## trigonal Mg2Y3Al (P-3m1, No. 164)
PET-OMat-S (machine-learned potential) results
wavenumber of the lowest-lying optical phonon at the Brillouin zone centre (negative if imaginary): 92.25 cm-1

## tetragonal Co4Ni3 (I4/mmm, No. 139)
MACE-MPA-0 (machine-learned potential) results
wavenumber of the lowest-lying optical phonon at the Brillouin zone centre (negative if imaginary): 98.28 cm-1

## orthorhombic TaAu2Pd (Pmmn, No. 59)
PET-OMat-S (machine-learned potential) results
wavenumber of the lowest-lying optical phonon at the Brillouin zone centre (negative if imaginary): 67.05 cm-1

## tetragonal ZrTiMoN3 (I4mm, No. 107)
MACE-MPA-0 (machine-learned potential) results
wavenumber of the lowest-lying optical phonon at the Brillouin zone centre (negative if imaginary): 100.7 cm-1

## CrPtPd6 (P4/mmm)
r2SCAN results
wavenumber of the lowest-lying optical phonon at the Brillouin zone centre (negative if imaginary): 67.65 cm-1

## rhombohedral Mg2HfSbO6 (R3, No. 146)
SevenNet-0 (machine-learned potential) results
wavenumber of the lowest-lying optical phonon at the Brillouin zone centre (negative if imaginary): 140.5 cm-1

## orthorhombic ordered HfNiSi0.5Ge1.5 (Amm2, No. 38)
PET-OMat-S (machine-learned potential) results
wavenumber of the lowest-lying optical phonon at the Brillouin zone centre (negative if imaginary): 55.40 cm-1

## MgZn3Se4 (P-43m)
PBEsol results
wavenumber of the lowest-lying optical phonon at the Brillouin zone centre (negative if imaginary): 66.04 cm-1
mean electronic dielectric constant ε∞: 6.649
directionally averaged long-wavelength refractive index: 2.579
birefringence n∥ − n⊥ relative to the optic axis: 0.000